{"formula": "thermal ALD process for CoSi with Co2(CO)8 as the first precursor and Si2H6 as the second reactant on Co- and Si-co-terminated CoSi(100)", "case": "doses: 10 Pa for 2 s then 100 Pa for 10 s, with 5 s purges", "xc": "a mean-field microkinetic model on optB88-vdW//rev-vdW-DF2 (worse than guessing on published processes)", "remark": "this model missed its lab check; growth from the precursor alone may be false; the model has no sink for the precursor's carbon, so any that stays limits growth; self-limited growth, off the film's composition, with solid SiO2 favoured", "net per-cycle Co growth at 100 °C [atoms/nm²]": 1.3, "net per-cycle Si growth at 100 °C [atoms/nm²]": 2.6}